compound  symmetry  system  theory  remark  result
Hf3RhCo2Al3  P31m  neutral Hf vacancy, 27-atom cell  HISS  -  density of states within about 0.4 eV of the Fermi level 0.412 states/eV per atom
C15 LaRh2  Fd-3m  Ag substituting for Rh, 1 in 16  r2SCAN+rVV10  doubtful: the average over energy may be far from the value at the Fermi level itself, and can even change the other way  density of states within about 0.4 eV of the Fermi level 0.558 states/eV per atom
InGa4AsSb4  R3m  neutral As-on-Sb antisite (site 4 of 4), 30-atom cell  DFT-r2SCAN  -  density of states within about 0.4 eV of the Fermi level 0.044 states/eV per atom
Ti5Ga3  C2/c  neutral Ti vacancy (6-fold site), 32-atom cell  DFT-PBEsol  doubtful: it relaxed to a cell whose proportions differ from the given one's by over 8%  density of states within about 0.4 eV of the Fermi level 1.119 states/eV per atom; spin polarisation near the Fermi level -3.28 %; net spin moment of the cell 6.905 μB; largest spin moment on one atom 0.480 μB
Mo$_3$NbV  C2/c  -  DFT-PBEsol  -  density of states within about 0.4 eV of the Fermi level 0.609 states/eV per atom
CuInNi$_2$  I$\bar{4}$m2  -  DFT-r2SCAN  -  density of states within about 0.4 eV of the Fermi level 0.732 states/eV per atom
Te$_8$TiZr$_3$  C2/m  neutral V$_{\mathrm{Te}}$ defect (site 3 of 4), 24-atom cell  HSE03  -  density of states within about 0.4 eV of the Fermi level 0.289 states/eV per atom
C$_2$NNbTi$_2$  I4mm  neutral V$_{\mathrm{Ti}}$ defect (next to 5 C and 1 N), 30-atom cell  DFT-HSE06  -  density of states within about 0.4 eV of the Fermi level 0.222 states/eV per atom